First-principles data

Pt3FePdNi3 in P4mm by PBEsol+DMFT => largest long-lived d-shell local moment in the paramagnetic state 2.706 μ_B, largest unscreened (instantaneous) d-shell local moment 2.894 μ_B
C6H16B2Cl4N2 in P-1, triclinic, +4.5% biaxial strain in the (001) plane by HSE06+D3 => calculated bandgap energy 7.37 eV
Ta-Pt-Sn compound TaPt6Sn in P4/mmm, tetragonal by vdW-DF => density of electronic states g(E) within roughly 0.2 eV on either side of the Fermi level 0.552 states/eV per atom
strontium manganese nitride (Sr3MnN3) in P6_3/m, hexagonal, +0.5% biaxial strain in the (0001) plane by PET-OMat-S (machine-learned potential) => volume per atom 19.7 A^3/atom
lithium copper bromide (Li4CuBr5) in R3m, rhombohedral, +1% uniaxial strain along [11-20] by HSE06 hybrid DFT => volume per atom 24.8 A^3/atom
C5H10N10S2 in P-1, triclinic by TASK (remark: doubtful) => effective mass of electrons 3.53 m_e
tin lead silicide (SnPb9Si2) in P-4m2, tetragonal by DFT (PBEsol) => E_f 0.36 eV per atom
BaVS3 in Pm-3m, at 6 GPa by r2SCAN meta-GGA => density of electronic states g(E) within roughly 0.2 eV on either side of the Fermi level 0.563 states/eV per atom, spin polarization near the Fermi level 72.82 %
Mn-Pt-Cu compound MnPt4Cu3 in Pmmm, orthorhombic by DFT (PBEsol) => lowest q = 0 optical phonon frequency ν_opt (minus sign if imaginary) 88.80 cm-1
C8H6BrN in P-1 by rVV10 => E_f -0.06 eV per atom
aluminum bismuth molybdenum nitride (AlBi3Mo4N12) in C2, monoclinic by PET-OMAD-S (machine-learned potential) => VRH shear modulus G 47.80 GPa, E_VRH 122.0 GPa, Poisson's ratio (Hill) 0.276, isotropic aggregate VP 4.678 km/s, S-wave velocity of the polycrystalline material 2.602 km/s, Debye temperature from elastic wave velocities 356.4 K
GePZr3 in Cm, monoclinic, Cm order with 50% unlike pairs by PET-OMAD-S (machine-learned potential) => volume per atom 19.7 A^3/atom
GeNa2SnZn2 in P-6m2, hexagonal by r2SCAN meta-GGA (remark: doubtful) => density of electronic states g(E) within roughly 0.2 eV on either side of the Fermi level 0.362 states/eV per atom
zirconium vanadium sulfide (ZrV2S) in Cmcm, orthorhombic, on the lattice of ZrTi2S by BEEF-vdW => density of electronic states g(E) within roughly 0.2 eV on either side of the Fermi level 0.670 states/eV per atom
AuOSY in Cmme, orthorhombic by HSE06 hybrid DFT => calculated min. direct gap 1.180 eV
Ta-Mn-Ir compound TaMnIr6 in P4/mmm, tetragonal, spins up-up-down by MGGAC => maximum spin magnetic moment on a single atom 3.712 μ_B
KMoOsO6 in P-31m by N12 (remark: doubtful) => net magnetic moment μ 0.05 Bohr magnetons per atom
Ni-Sn compound Ni5Sn in C2/m, monoclinic by MACE-MPA-0 (machine-learned potential) => volume per atom 12.2 A^3/atom
B3GaP2Sb2 in Amm2, orthorhombic by r2SCAN meta-GGA => volume per atom 16.8 A^3/atom
C24H56BiI9N4 in P-1, triclinic, +3% uniaxial strain along [010], other dimensions held by r2SCAN+SOC => hole effective mass (harmonic mean over directions) 4.038 m_e
strontium magnesium oxide (SrMgO2) in Cmcm, orthorhombic by LDA+U => calculated min. direct gap 3.532 eV
ruthenium chromium antimonide (RuCrSb2) in Pmc2_1, orthorhombic by SevenNet-0 (machine-learned potential) => E_f -0.05 eV per atom
Pt3S3Se5Ti in P3m1, trigonal by HSE06+D3(BJ) => E_f -0.68 eV per atom
CCr2Sc2Si2 in C2/m, monoclinic, +2% uniaxial strain along [001] by DFT (PBEsol) => volume per atom 14.0 A^3/atom
As4SO7 in P-1 by r2SCAN+D3(BJ) => calculated min. direct gap 3.583 eV
C14H10Sb4 in P-1 by rVV10 => Poisson's ratio (Hill) 0.285
scandium platinum phosphide (Sc2Pt8P) in P4/mmm, tetragonal by r2SCAN meta-GGA => volume per atom 15.7 A^3/atom
Hg3Mg5S7Se in P3m1, trigonal, -1% biaxial strain in the (0001) plane by r2SCAN meta-GGA => volume per atom 24.1 A^3/atom
Ta-Ti-V-Ag compound Ta6TiV3Ag2 in I4mm, tetragonal by DFT (PBEsol) => volume per atom 16.3 A^3/atom
rubidium tantalate in Pm-3m, cubic by HSE06 hybrid DFT => calculated min. direct gap 3.935 eV
Ti-Co-Ga-Al compound Ti2Co4GaAl in P4/mmm, tetragonal, P4/mmm order with 67% unlike pairs by DFT (PBEsol) => net magnetic moment μ 0.16 Bohr magnetons per atom
MgPb3Se4 in P-43m by DFT (PBEsol) (remark: doubtful: the cell is unstable against strain in DFT) => elastic stiffness c11 39.57 GPa, elastic stiffness c12 35.03 GPa, elastic stiffness c44 -9.72 GPa